DFT results

When He trapped at a vacancy of Al in Ru2Al3 (I4/mmm) (the lowest of the inequivalent Al sites, He next to 9 Al and 5 Ru, including the vacancy's formation, He taken from He gas, removed Al referred to the pure element) is calculated with PBEsol on rescaled r2SCAN geometries (remark: not checked against measurements), the solution energy (without zero-point energy) is 4.71 eV and the solution energy (with zero-point energy from r2SCAN) is 4.80 eV.

We ran r2SCAN+rVV10 on the SnSSe/SnSe2 heterobilayer (SnSSe on top, ordered S-Sn-Se from the bottom) at the midpoint between the AbC AcB and AbC BaC stackings (stacking sequence read from the bottom up, capital letters denote anions, lattice-matched by strain) (remark: not checked against measurements) and found that its energy relative to AbC AcB stacking is 18.00 meV per unit cell, its interlayer spacing between the facing atomic planes is 3.202 Å and its electrostatic potential step (vacuum above minus below) is 248.8 mV.

When Hf–N bond breaking by OH⁻(aq) in the Hf(OH)3-NHHf(OH)3 cluster model of an oxidized Hf nitride surface (3 additional explicit water molecules, 1 M etchant, hydrolysis) is calculated with PBE0-D3(BJ)/SMD//B3LYP-D4 (remark: this method missed its lab check; the change with temperature is unreliable; the metal has fewer neighbors than in many solids, so may react far more easily than its film; the metal may hold too few waters; ωB97M-V's barriers on metals are below measured ones; forms with a further bridge, which can be much lower, were left out), the log10 of the Eyring rate per bond in s⁻¹ (80 °C, 1 mol/L of etchant) is 5.0.

We ran RPBE//rev-vdW-DF2 on the reaction Pt(CH3)3(Cp)* → Pt(CH3)3* + (Cp)* on Si-terminated PtSi(011) (axes b < a < c) precovered with 5.7 Cl per nm² (lateral cell area: 1.58 nm²) (remark: the surface itself rearranges; the layer rearranges into a higher form than its reference, and a lower one may exist; DFT didn't follow the whole path; the reactant is unbound in this method, so this means little) and found that its activation barrier from the adsorbed reactant is 2.03 eV.